DFT results

crystal & system & functional & remark & ¹⁷O C_Q [MHz] \\
\hline
amorphous InGaZnO4 of low density (5.24 g/cm³) & O atom (bonded to 1 Ga and 2 Zn; 3.16 Å from the defect) at interstitial H (charge -1; as H on metal; nearest metals In at 1.9 Å, In at 2.1 Å, Ga at 3.1 Å, Ga at 3.1 Å and Zn at 3.4 Å) & LAK on r2SCAN geometries & such values missed their lab check; a learned potential made the glass; usually not the lowest form at this charge & 4.29 \\